Calculated properties

At the ωB97X-D3(BJ) level, gaseous TaH2Cl⁺ (doublet, cation of: chlorodihydridotantalum) shows a Ta–H distance (center to ligand) of 1.733 Å, a r(Ta-Cl) of 2.171 Å, a smallest Cl–Ta–H valence angle of 106 °, a largest chlorine–tantalum–hydrogen bond angle of 107 ° and a H–Ta–H angle of 112 °.